DFT results

K4OCl2 [I4/mmm] | SevenNet-l3i5 (machine-learned potential) (remark: without LO-TO splitting) | highest zone-center phonon frequency 281 cm-1
Al2GeSi [Cm] | DFT (PBEsol) | formation energy 0.12 eV/atom
BaZrAs₂O₈ [P3̄] | HSE06 hybrid DFT | theoretical band gap 5.98 eV
TaTiSi [P6̄2m], lattice fixed to that of ZrTiSi | DFT (PBEsol) (remark: doubtful) | resistivity from phonons at 300 K (in the basal plane) 140.4 μΩ cm | resistivity from phonons at 300 K (along c) 176.1 μΩ cm | electron-phonon coupling constant λ 0.453 | electrons' mean free path at 300 K 2.160 nm
Mg3BN3 [P4/mmm], +2% uniaxial strain along [001] | r2SCAN meta-GGA | energy relative to the unstrained cell 3.377 meV/atom | uniaxial stress, positive in tension 5.228 GPa
K₂RhO₂F [P3̄m1] | HSE06 hybrid DFT | theoretical band gap 3.26 eV
In₂Sb₂S₃Se₃ [R3m], (0001) biaxial strain, ε = +2% | PET-OMat-S+D3(BJ) (machine-learned potential) | volume 24.7 Å³/atom
CsNaGe₂H₆ [Pm] | DFT (PBEsol) (remark: doubtful: two programs disagree under PBEsol) | lowest optical phonon at the zone centre (negative if imaginary) 41.66 cm⁻¹